First-principles data

AlAs (aluminium arsenide), C_Al defect, charge state -1, free-carrier scattering neglected, defect concentration 1 × 10²⁰ cm⁻³ by r2SCAN + T-matrix and Boltzmann transport (remark: this method missed its lab check on dopants that give free carriers; the defect's scattering is probably a little low) → lattice thermal conductivity reduction at room temperature 59 %, excess thermal resistivity at room temperature 15 m K/kW
IrCl3* + Al* → IrCl2* + AlCl* on Ir(111) by harmonic transition-state theory on rev-vdW-DF2 (remark: this method missed its lab check on barriers; a bond is so stretched that an adsorbate may be little more than its pieces) → log10 of the site-normalized backward rate constant in s⁻¹ at unit coverages, 300 °C 0.4
polar Pca2₁ phase of ZrO2 with 6.25 cat.% Gd and 6.25 cat.% Nb, unstressed, one Zr28Gd2Nb2O64 special quasi-random structure, single-domain, long axis labelled 1, positive 3 along the polarization relative to the fluorite parent phase by LDA (remark: not checked against measurements) → stiffness tensor element c44 83 GPa, stiffness tensor element c55 89 GPa, stiffness tensor element c66 125 GPa
hydroxylated m-ZrO2(-111) slab carrying 4.5 bridging OH per nm², reaction [C2H3O2]* + MoCl5 → Cl* + [C2H3O2]MoCl4* at a full inhibitor layer of acetic acid (bound by AcOH + OH* → C2H3O2* + H2O; 4.5 per nm²), 1.33 nm² supercell by optB88-vdW//r2SCAN+rVV10 (remark: not checked against measurements; an unconfirmed saddle; other bonds change too) → apparent barrier (transition state vs. separated reactants) -0.13 eV, activation barrier from the adsorbed state 0.73 eV
pristine Si(100) in the p(2×2) asymmetric-dimer structure, one impact of a neutral 25 eV Ar atom, incident along the normal, on a line that passes 1.79 Å from Si at the top and 0.84 Å from Si 1.4 Å below the top, slab at 0 K, at the moment of the greatest force on the projectile by r2SCAN (remark: not checked against measurements; one trajectory, not a mean) → potential energy V (zero for the slab at rest with the projectile far away) 8.86 eV
a-InGaZnO (In:Ga:Zn = 1:3:2), O atom (bonded to 3 Ga; 3.09 Å from the defect) at an O vacancy (charge +2; the missing O was bonded to 1 In, 1 Ga and 1 Zn; nearest metals In at 2.2 Å, Ga at 2.5 Å, Zn at 2.7 Å, Zn at 3.0 Å and Ga at 3.8 Å) by HSE06 on r2SCAN geometries (remark: such values missed their lab check; a learned potential made the glass; includes a lasting rearrangement of the glass) → ¹⁷O C_Q 6.10 MHz
rhombohedral molybdenum(IV) sulfide, Si_i defect, optimal growth conditions for doping, Si at -0.26 eV on a chemical-potential scale where the pure element is 0 by r2SCAN+rVV10 with HSE06 band edges (remark: a lower state may be missing; an unsure finite-size correction; not checked against measurements) → formation energy in the +3 charge state with the Fermi level at the valence band maximum 2.59 eV
gaseous Mo(OH)2, name: dihydroxomolybdenum by r2SCAN-D4//ωB97X-D3(BJ) (remark: the singlet is spin-contaminated, so the true gap may differ much) → electronic energy difference (singlet minus quintet) 0.84 eV
the reaction TiHNCl* → TiHN* + Cl* on N/Ti-terminated TiN(100) by RPBE//rev-vdW-DF2 → reaction barrier measured from the adsorbed reactant 1.33 eV
dissociative electron attachment to gas-phase MoS3 yielding MoS2⁻ + S by B2GP-PLYP-D3(BJ)//ωB97X-D3(BJ) (remark: not checked against measurements) → reaction threshold energy from thermochemistry at 0 K 2.41 eV
MoO2 adsorbed on Mo(110) precovered with 16.9 Si per nm², 1.12 nm² cell by rev-vdW-DF2 (remark: this method missed its lab check on clean surfaces) → adsorption energy, with more negative values meaning stronger binding -4.83 eV
manganese–palladium neutral-atom pair in isolation, Φ = V/V_C, with V_C the bare-nucleus Coulomb repulsion, lowest electronic state found by scalar-relativistic r2SCAN (remark: not checked against measurements) → screening function Φ(R = 0.25 Å) 0.176, screening function Φ(R = 0.3 Å) 0.136, screening function Φ(R = 0.35 Å) 0.106, screening function Φ(R = 0.4 Å) 0.0846, screening function Φ(R = 0.45 Å) 0.0682, screening function Φ(R = 0.5 Å) 0.0557
a-InGaZnO (In:Ga:Zn = 1:3:6), Zn atom (neighbours O at 1.88, 1.89 and 1.92 Å; nearest metal Ga at 3.00 Å; 2.76 Å from the defect) at an O vacancy (charge +2; the missing O was bonded to 1 In and 3 Zn; nearest metals Zn at 2.2 Å, In at 2.4 Å, Zn at 2.8 Å, Ga at 3.0 Å and Zn at 3.0 Å) by LAK ΔSCF on r2SCAN geometries (remark: not checked against measurements; a learned potential made the glass; without the cell's charged background, about 0.2 eV higher per unit of positive charge) → core-electron binding energy shift ΔCEBE of Zn 2p from the Zn mean in the defect-free film 0.54 eV
fourth transition state in the aqueous cleavage of the Si-O bond of Si(OH)F2-OSiH3 (a cluster model of SiO2) by water (helped by H3PO4), 3 further explicit waters, etchant at 1 mol/L, associative path; at this point: Si-O breaks by B3LYP-D4/C-PCM → d(Si–O) for the bond to the leaving group 2.217 Å, imaginary frequency magnitude 165 1/cm
clean GaAs(110) surface, N atom (in C6H18HfN3; bonded to 2 C and Hf; one of 2 alike) of the adsorbed product of the step Hf(NMe2)4 → Hf(NMe2)3* + NMe2*, at a coverage of 0.74/nm² by r2SCAN+rVV10 (remark: the product may have lower forms) → d_N-C 1.45 Å, d_N-Hf 1.99 Å, z coordinate relative to the highest non-hydrogen atom of the slab without adsorbate 2.7 Å
non-crystalline In-Zn oxide of metal composition In:Zn = 1:3, Zn atom (neighbours O at 1.96, 1.96, 2.04 and 2.10 Å; H at 1.73 Å; nearest metal Zn at 2.85 Å; 1.73 Å from the defect) at interstitial H (charge 0; as H on metal; nearest metals Zn at 1.7 Å, Zn at 2.1 Å, Zn at 2.8 Å, Zn at 3.0 Å and Zn at 3.1 Å) by HSE06 on r2SCAN geometries (remark: a learned potential made the glass; the structure isn't a minimum in HSE06; this form is never the stable one in HSE06) → s-orbital spin population in the atom's PAW sphere -0.005 electrons, spin-up minus spin-down p occupancy of the atom's PAW sphere 0.022 electrons, d-projected spin population within the atomic PAW sphere 0.071 electrons
[AlBr(H2O)5]²⁺ dissolved in water, octahedral coordination, spin singlet by B3LYP-D4/C-PCM with no outer waters → max. harmonic vib. freq. 3808 1/cm
non-crystalline In-Zn oxide of metal composition In:Zn = 2:1, O atom (neighbours Zn at 1.98 Å (which has 5 O), Zn at 2.02 Å (4 O), In at 2.14 Å (5 O); 2.31 Å from the defect) at interstitial H (charge 0; as H on metal; nearest metals Zn at 1.7 Å, Zn at 2.4 Å, In at 2.8 Å, In at 3.1 Å and Zn at 3.2 Å) by HSE06 on r2SCAN geometries (remark: a learned potential made the glass; the structure isn't a minimum in HSE06; this form is never the stable one in HSE06) → A_iso(¹⁷O) -52.0 MHz, oxygen-17 principal hyperfine parameter A of smallest magnitude -25.0 MHz, ¹⁷O HFC tensor principal value of intermediate magnitude -25.0 MHz, ¹⁷O hyperfine principal value (largest in magnitude) -107 MHz
adsorption layer of OH on the (210) facet of HfSi (silicon termination, cell edges b < c < a), surface cell area 1.07 nm² by RPBE//rev-vdW-DF2 (remark: not checked against measurements) → average formation energy per adsorbate with respect to H2O and H2 gases, 0.9 adsorbates/nm² -0.97 eV, average formation energy per adsorbate with respect to H2O and H2 gases, 3.7 adsorbates/nm² -0.95 eV, average formation energy per adsorbate with respect to H2O and H2 gases, 7.5 adsorbates/nm² -0.67 eV, average formation energy per adsorbate with respect to H2O and H2 gases, 9.4 adsorbates/nm² -0.57 eV
bixbyite indium sesquioxide (Ia-3), C_O defect by r2SCAN → Bader charge on C for defect charge state q = +4 1.15 e
a-Al2O3 with a surface OH coverage of 7.2 per nm², reaction O-H* + AlMe2(OiPr) → O-AlMe2* + iPrOH (AlMe2(OiPr) = isopropoxodimethylaluminium) at a full inhibitor layer of acetylacetone (enol) (bound by Hacac + OH* → C5H7O2* + H2O; 3.6 per nm²), less one molecule per cell,, 1.11 nm² surface unit cell, gas-phase pressure of 10 Pa by transition-state theory on ωB97M-V//r2SCAN+rVV10 (remark: not checked against measurements; from a constrained structure, not a true saddle; one patch of a glass that a learned potential made; the slab has a lower form; with estimated vibrations) → activation energy of the reaction from the adsorbed state, from the local Arrhenius slope at 250 °C 0.49 eV, log10 k_fwd (k_fwd in s⁻¹, adsorbed reactant) at 250 °C 9.2, log10 of the reaction probability at 250 °C 0.0
polar orthorhombic (Pca21) HfO2 with Ca on 3.12% of the cation sites and compensating vacancies on 1.56% of the O sites, stress-free, one quasi-random Hf31CaO63 cell by r2SCAN+rVV10 → volume per cation 33.27 Å3, average anion off-centering along the polar direction, relative to the fluorite sites 0.277 Å
gas-phase reaction [Lu(OEt)3]2 → 2 Lu(OEt)3 by ωB97M(2)//PBE0-D3(BJ) (remark: not checked against measurements) → dissociation enthalpy ΔH at 298 K 306.9 kJ/mol
Si-Si scission by F⁻(aq) (Si model cluster: SiHF2-SiH3), microsolvated by 3 extra waters, 1 mol/L etchant, associative route by LC-ωPBE-D3(BJ)/SMD//B3LYP-D4 (remark: this method missed its lab check) → free energy of activation ΔG_act (25 °C, max. rise from reactants or any prior minimum) 83.6 kJ/mol, log10 k (Eyring, per bond, k in s⁻¹, 25 °C, 1 M etchant) -1.8